Simulation summary

bare bixbyite-type Sc2O3(111), ligand transfer O* + SOCl2 → O-SOCl* + Cl*, which hands Cl to a top Sc atom (originally bonded to 5 O), 1.67 nm^2 surface supercell
functional: r2SCAN+rVV10
remark: not checked against measurements; the ligand ends on another atom
energy barrier from the adsorbed state: 0.56 eV
energy of the TS referenced to the separated reactants: -0.48 eV
energy barrier for the back reaction: 2.74 eV

zircon-type hafnium silicate, manganese at the hafnium position (Mn_Hf), charge +2, spin 5/2, about Cs symmetry, nucleus: Si with 4 O at 1.60 to 1.66 Å, 2.64 Å from the atom with the most spin
functional: HSE06
remark: the isotropic part lacks core polarization
eigenvalue of A(²⁹Si) closest to zero: -3.04 MHz
median-magnitude eigenvalue of A(²⁹Si): -3.23 MHz
²⁹Si principal hyperfine coupling constant of largest magnitude: -5.20 MHz

surface reaction SiH2Cl2* → SiHCl2* + H* over IrSi(011), Si-terminated, axes b < a < c, with a preadsorbed F density of 5.1 per nm², cell cross-section 1.57 nm^2
functional: optB88-vdW//rev-vdW-DF2
remark: the same calculation in rev-vdW-DF2 missed its lab check on clean surfaces' barriers; any barrier to entering the layer is left out
transition-state energy relative to the gas-phase reactant: -0.56 eV

F migration (outward) at TaSi2(10-12) (Si termination), 10 F* per cell, areal density 9.8 nm⁻², weakest-binding F emerging from its minimum-energy site ≤ 2.15 Å deep to its minimum-energy surface site, other F* staying adsorbed
functional: BEEF-vdW + harmonic transition-state theory on rescaled rev-vdW-DF2 geometries and vibrations
remark: not checked against measurements; the layer reconstructs the surface, and other reconstructions may be lower; metastable, as a structure with a displaced host atom lies over 1 eV lower; the saddle leads to a state with another adatom moved
rate constant at 200 °C expressed as log₁₀(k/s⁻¹): 11.2
rate constant at 300 °C expressed as log₁₀(k/s⁻¹): 11.5
rate constant at 400 °C expressed as log₁₀(k/s⁻¹): 11.7